We ran r2SCAN+D3(BJ) on a two-dimensional structure of IrSnS<sub>4</sub> (P2/m, No. 10) (2L) and found that its average nearest-neighbor distance is 2.363 Å, its vertical distance between the top and bottom atoms is 7.273 Å and its mean spacing of neighbouring layers is 4.668 Å. When Ti2TaSi6 (C222) is calculated with r2SCAN+D3(BJ), the DOS within ~0.4 eV of E<sub>F</sub> is 0.282 states/eV per atom.